{"formula": "methylated a-SiO2 representing SiOCH, with surface densities of 2.8 nm⁻² for Si-CH3 and 1.4 nm⁻² for OH", "case": "pentakis(dimethylamido)tantalum adsorbed, cell footprint 1.45 nm²", "xc": "rev-vdW-DF2//r2SCAN+rVV10", "remark": "not checked against measurements; one patch of a glass that a learned potential made; the slab may have a lower form", "energy of molecular adsorption, with negative values meaning bound [eV]": -0.87}
{"formula": "Ru(0001) with 1 ML of H in fcc hollow sites", "case": "butanethiol adsorbed, cell footprint 1.01 nm²", "xc": "RPBE//r2SCAN+rVV10", "remark": "not checked against measurements", "energy of molecular adsorption, with negative values meaning bound [eV]": 0.41}
{"formula": "a-Al2O3 (7.2 OH/nm²)", "case": "H2 adsorbed on a full inhibitor layer of benzenethiol (bound by PhSH + OH* → C6H5S* + H2O; 2.7 per nm²), cell footprint 1.11 nm²", "xc": "optB88-vdW//r2SCAN+rVV10", "remark": "r2SCAN+rVV10 missed its lab check on layers' densities and losses; includes a surface proton's move; one patch of a glass that a learned potential made; the reference surface relaxed to a lower form; the slab has a lower form", "energy of molecular adsorption, with negative values meaning bound [eV]": -0.10}
{"formula": "W(110) (clean surface)", "case": "(cyclopentadienyl)tris(dimethylamido)hafnium adsorbed on a full inhibitor layer of aniline (bound by aniline → C6H6N* + ½ H2; 2.0 per nm²), cell footprint 1.48 nm²", "xc": "rev-vdW-DF2//r2SCAN+rVV10", "remark": "not checked against measurements; its electronic state is in doubt", "energy of molecular adsorption, with negative values meaning bound [eV]": -0.95}
{"formula": "amorphous HfO2 with 6.7 OH per nm²", "case": "bis(ethylcyclopentadienyl)ruthenium adsorbed, 1.19 nm² cell", "xc": "optB88-vdW//r2SCAN+rVV10", "remark": "not checked against measurements; crowded by its periodic images; one patch of a glass that a learned potential made", "energy of molecular adsorption, with negative values meaning bound [eV]": -1.54}
{"formula": "clean TiN(100) surface", "case": "MoO2Cl2 adsorbed on a full inhibitor layer of benzotriazole (bound by benzotriazole → C6H4N3* + ½ H2; 5.0 per nm²), cell footprint 1.78 nm²", "xc": "rev-vdW-DF2//r2SCAN+rVV10", "remark": "not checked against measurements; its electronic state is in doubt", "energy of molecular adsorption, with negative values meaning bound [eV]": -0.41}
{"formula": "amorphous Si3N4 film surface with NH2 and NH site densities of 4.3 and 4.3 nm⁻², respectively", "case": "tetrakis(dimethylamido)hafnium adsorbed on a full inhibitor layer of pivalic acid (bound by tBuCOOH + NH2* → C5H9O2* + NH3; 3.4 per nm²), less one molecule per cell,, cell footprint 1.16 nm²", "xc": "rev-vdW-DF2//r2SCAN+rVV10", "remark": "not checked against measurements; one patch of a glass that a learned potential made; the slab has a lower form", "energy of molecular adsorption, with negative values meaning bound [eV]": -0.72}
{"formula": "Cu(111) (clean surface)", "case": "H2O adsorbed on a full inhibitor layer of iodoethane (bound by EtI → C2H5* + I*; 2.7 per nm²), cell footprint 1.48 nm²", "xc": "RPBE//r2SCAN+rVV10", "remark": "r2SCAN+rVV10 missed its lab check on layers' densities and losses", "energy of molecular adsorption, with negative values meaning bound [eV]": 0.54}